DFT results

crystal	system	functional	remark	⁷¹Ga quadrupolar coupling constant C_Q [MHz]
amorphous InGaZnO4 with a low mass density of 4.75 g cm⁻³	Ga atom (bonded to 4 O; 3.87 Å from the defect) at interstitial H (charge -1; as H on metal; nearest metals Ga at 1.7 Å, Zn at 1.7 Å, Zn at 3.4 Å, In at 3.6 Å and Zn at 3.6 Å)	LAK on r²SCAN geometries	such values missed their lab check; a learned potential made the glass; usually not the lowest form at this charge	28.4